| crystal | symmetry | case | theory | remark | work function [eV] |
|---|---|---|---|---|---|
| WAg(100) | Cmme, No. 67 | thickness t = 4.7 Å | DFT-r2SCAN | - | 4.2 |
| Co3Ga4(0001) | R-3m, No. 166 | thickness t = 12.8 Å | v2-sregTM | - | 4.7 |
| Rh3Cu(11-20) | R-3m, No. 166 | thickness t = 8.0 Å | DFT-HSE06 | - | 4.3 |
| W2RuPt | I4/mmm | (100) surface, 5.8 Å film | DFT-r2SCAN | - | 4.7 |
| Nb2VMo | F-43m | (110) surface, 4.5 Å film | DFT-r2SCAN | - | 4.4 |
| Sc2NiAl4Si2 | - | thin film exposing the (001) face, thickness ≈ 9 Å, indices referred to the ordered cell | DFT-r2SCAN | - | 3.2 |
| VCu2(10-10) | P6/mmm, No. 191 | thickness t = 14.3 Å | rev-vdW-DF2 | - | 5.4 |
| Sc5HfZn6(010) | Cmmm, No. 65 | thickness t = 20.9 Å | DFT-r2SCAN | - | 3.9 |
| Ni6GaAl5(010) | Cmmm, No. 65 | thickness t = 6.1 Å | DFT-PBEsol | - | 4.8 |
| NpIrSn | P-62m | (10-10) surface, 12.6 Å film | DFT (LDA) | - | 3.6 |
| NbMoS4 | Pmmn, No. 59 | two-dimensional crystal, layer count 2 | rev-vdW-DF2 | - | 6.3 |
| SrBiAs | Cmcm | (001) surface, 8.7 Å film | SG4 | doubtful: the cells may differ in a second way, such as a distortion that only some of them made, so their differences needn't come from the stated change | 3.3 |
| VIr8 | I4/mmm | (110) surface, 11.4 Å film | r2SCAN+SOC | - | 5.3 |
| Ir2CuAl4(0001) | R-3m, No. 166 | thickness t = 13.3 Å | DFT-PBEsol | - | 4.0 |
| 2H-niobium ditelluride | P6_3/mmc, No. 194 | two-dimensional crystal, 1 ML | rev-vdW-DF2 | - | 5.2 |
| Rh2ZnGe | P4/mmm | (110) surface, 6.4 Å film | DFT-HSE06 | - | 4.6 |